First-principles data

crystal  space group  system  method  remark  result
PdTiMoS6  Cm  nanosheet, 1-layer-thick film  r²SCAN+rVV10  doubtful  work function 5.8 eV
SrIn2SbP  P6_3mc  (11-20) surface plane, film thickness 6.6 Å  DFT (PBE)  -  mean distance to the nearest neighbour 2.742 Å; distance between the film's outermost nuclei 5.018 Å; shortest distance between two atoms 2.508 Å
Au3CuSn4  C2/m  (100) surface plane, film thickness 16.1 Å  DFT (PBEsol)  -  work function 4.6 eV
Pd2Au  Cmcm  (001) surface plane, film thickness 5.9 Å  DFT (PBEsol)  -  work function 5.3 eV
Mg2AsH  P4/mmm  -  DFT (PBE)  -  density of states within about 0.4 eV of the Fermi level 0.067 states/eV per atom
SnGe  P2_1/m  -  DFT (PBE)  -  density of states within about 0.4 eV of the Fermi level 0.110 states/eV per atom
InBr3  C2/m  sheet, 2 layers  HSE06@PBE  -  electron affinity 4.1 eV
InSc2AlO6  R3  -  r2SCAN meta-GGA  doubtful: it includes the strain energy of another functional's geometry  energy of mixing from InSc3O6 and InAl3O6 in the R3 structure 17.40 meV/atom
Ti2V4TaNbSi8  Amm2  -  DFT (PBEsol)  -  mean distance from Ta to its 12 nearest neighbours 2.749 Å
CdSnS3  R-3  Bi replacing Cd (Bi_Cd), substitution level 1/6  PBE+rVV10L  -  calculated widest gap near the Fermi level 0.586 eV; calculated gap between filled and empty levels 0.000 eV
GeSnO4  Cmmm  (100) surface, 13.1 Å film  MACE-MPA-0+D3(BJ) (machine-learned potential)  -  surface energy 1.3 J/m2
tetragonal SrRuO3  I4/mcm  -  r2SCAN meta-GGA  doubtful: it includes the strain energy of another functional's geometry  formation energy -2.0 eV/atom